r2SCAN ΔSCF predicts that an O atom (neighbours Ga at 1.83 Å (which has 4 O), Ga at 1.87 Å (5 O), Ga at 2.01 Å (6 O)) in amorphous InGaZnO_x (In/Ga/Zn molar ratio 1/4/1) (quenched structure 2, no defects) (remark: not checked against measurements; a learned potential made the glass) has an O 1s core-level binding energy shift relative to the O average in the defect-free film of -0.18 eV.